Ca2Cu4PtGe3 (No. 21), arsenic dopant on a germanium site (AsGe) (4-fold site), substituted fraction x = 1/9 by r2SCAN meta-GGA → lattice constant a 5.816 Å, lattice parameter b 5.822 Å, c lattice constant 10.16 Å, mean dopant-site bond length (CN = 4) 2.485 Å, relative change in volume per atom 0.327 %
TiTa2NbC4 (No. 99), zirconium dopant on a tantalum site (ZrTa) (site 1 of 2), substituted fraction x = 1/8 by r2SCAN meta-GGA → lattice constant a 3.152 Å, c lattice constant 8.897 Å, mean dopant-site bond length (CN = 6) 2.267 Å, relative change in volume per atom 1.043 %
SrIn2P2 (R-3m), Cd substituting for In, 1 in 14 by r2SCAN meta-GGA → lattice constant a 4.143 Å, c lattice constant 26.66 Å, mean dopant-site bond length (CN = 4) 2.674 Å, relative change in volume per atom -0.062 %
AlBiO4 (No. 65) by r2SCAN meta-GGA → lattice constant a 6.465 Å, lattice parameter b 6.554 Å, c lattice constant 3.160 Å
β-MgMoO4 (No. 12), cobalt dopant on a magnesium site (CoMg) (site 2 of 2), substituted fraction x = 1/8 by HSE06 hybrid DFT → lattice constant a 10.29 Å, lattice parameter b 9.307 Å, c lattice constant 7.030 Å, mean dopant-site bond length (CN = 6) 2.100 Å, relative change in volume per atom 0.023 %
CaB2C2 (No. 140), sodium dopant on a calcium site (NaCa), substituted fraction x = 1/8 by r2SCAN meta-GGA → lattice constant a 5.346 Å, c lattice constant 7.369 Å, mean dopant-site bond length (CN = 16) 2.763 Å, relative change in volume per atom -0.287 %
rock-salt GaTe (No. 225) by r2SCAN meta-GGA → lattice constant a 5.865 Å
In4La2PtLi (No. 6) by r2SCAN meta-GGA → lattice constant a 4.759 Å, lattice parameter b 7.376 Å, c lattice constant 6.014 Å, mass per unit volume 8.046 g/cm^3, average nearest-neighbor distance 2.926 Å, mean In–neighbor distance (12 nearest neighbors) 3.267 Å
ScMnFeB2 (No. 119) by DFT (PBEsol) → lattice constant a 3.361 Å, c lattice constant 9.032 Å
ThCuAsO (No. 129), yttrium dopant on a thorium site (YTh), substituted fraction x = 1/8 by r2SCAN meta-GGA → lattice constant a 3.949 Å, c lattice constant 8.489 Å, mean dopant-site bond length (CN = 4) 2.345 Å, relative change in volume per atom -0.479 %
HfGe2 (C2/c), Sb substituting for Ge (8-fold site), 1 in 20 by r2SCAN meta-GGA → lattice constant a 3.821 Å, lattice parameter b 15.04 Å, c lattice constant 3.776 Å, mean dopant-site bond length (CN = 8) 2.860 Å, relative change in volume per atom 1.648 %
B6P3AsSb2 (No. 8) by r2SCAN meta-GGA → lattice constant a 11.25 Å, lattice parameter b 3.400 Å, c lattice constant 9.675 Å
VTaCSe2, two-dimensional (2D) nanosheet by r2SCAN meta-GGA → lattice constant a 3.240 Å, thickness between the outermost atoms 5.679 Å
rock-salt InN (Fm-3m), Pd substituting for In, 6.25% Pd by r2SCAN meta-GGA → lattice constant a 4.643 Å, mean dopant-site bond length (CN = 6) 2.302 Å, relative change in volume per atom -0.780 %
BaSr2Ca3 (No. 123) by r2SCAN meta-GGA → lattice constant a 4.756 Å, c lattice constant 13.56 Å, mass per unit volume 2.343 g/cm^3, average nearest-neighbor distance 4.029 Å, closest atom–atom distance 4.005 Å
RbGdO2 (No. 166), sulfur dopant on an oxygen site (SO), substituted fraction x = 1/14 by DFT (PBEsol) → lattice constant a 3.556 Å, c lattice constant 19.70 Å, mean dopant-site bond length (CN = 3) 2.733 Å, relative change in volume per atom 3.981 %
Pd3Te2 (No. 63), cadmium dopant on a palladium site (CdPd) (9-fold site), 16.7% Cd doping by r2SCAN meta-GGA → lattice constant a 4.072 Å, lattice parameter b 12.88 Å, mean dopant-site bond length (CN = 9) 2.997 Å, relative change in volume per atom 5.699 %
3R-AgAlO2, platinum dopant on a silver site (PtAg), substituted fraction x = 1/7 by r2SCAN meta-GGA → lattice constant a 2.873 Å, c lattice constant 18.35 Å, mean dopant-site bond length (CN = 2) 2.056 Å, relative change in volume per atom -0.610 %
SrMg2PtGa (No. 107) by r2SCAN meta-GGA → lattice constant a 4.412 Å, c lattice constant 11.79 Å, mass per unit volume 5.801 g/cm^3, average nearest-neighbor distance 2.749 Å, closest atom–atom distance 2.493 Å
güggenite (MgCu2O3), nitrogen dopant on an oxygen site (NO) (4-fold site), substituted fraction x = 1/24 by r2SCAN meta-GGA → lattice constant a 4.028 Å, lattice parameter b 9.332 Å, c lattice constant 3.175 Å, mean dopant-site bond length (CN = 4) 1.976 Å, relative change in volume per atom -0.146 %
K4ZnSb2 (No. 166) by HSE06 hybrid DFT → lattice constant a 6.040 Å, c lattice constant 28.94 Å, mass per unit volume 2.535 g/cm^3, average nearest-neighbor distance 3.118 Å, closest atom–atom distance 2.491 Å
SnSb2Te4 (No. 166), sodium dopant on a tin site (NaSn), substituted fraction x = 1/4 by r²SCAN+rVV10 → lattice constant a 4.314 Å, c lattice constant 41.65 Å, mean dopant-site bond length (CN = 6) 3.118 Å, relative change in volume per atom -1.868 %
MgSc2Se (No. 166) by r2SCAN meta-GGA → lattice constant a 3.618 Å, c lattice constant 24.36 Å, mass per unit volume 3.486 g/cm^3, average nearest-neighbor distance 2.795 Å, closest atom–atom distance 2.665 Å
Ta2NbSiC4 (P3m1) by r2SCAN meta-GGA → lattice constant a 6.592 Å, c lattice constant 11.21 Å